Crystal  Space group  Case  Method  Result  lab value
tetragonal EuBi2O4I  P4/mmm  -  r2SCAN  formation enthalpy -1.95 eV atom⁻¹  -
trigonal RbLiZnTe2  P3m1  -  PBEsol  min. optical phonon freq. at Γ (imag. as negative) 47.34 cm⁻¹  -
trigonal KLiBeTe2  P3m1  -  HSE06  formation enthalpy -0.83 eV atom⁻¹  -
wurtzite AlN  -  -3.6% biaxial strain in (10-10), no Poisson relaxation  TPSSh  calculated VBM–CBM gap 5.61 eV  unstrained AlN (2H, P63mc): band gap = 6.2 eV (direct)